rhombohedral AuPt₈Ba₃ in R3m / r²SCAN / density of states at the Fermi level with spin-orbit coupling: 0.68 per eV per atom
cubic Pt₄CeCa in F4̄3m / r²SCAN / density of states at the Fermi level with spin-orbit coupling: 1.14 per eV per atom
orthorhombic Ta₄CrSe₄ in Pbam / r2SCAN+rVV10 / density of states at the Fermi level with spin-orbit coupling: 0.21 per eV per atom
cubic Tl₃Yb in Pm3̄m / r²SCAN / density of states at the Fermi level with spin-orbit coupling: 0.79 per eV per atom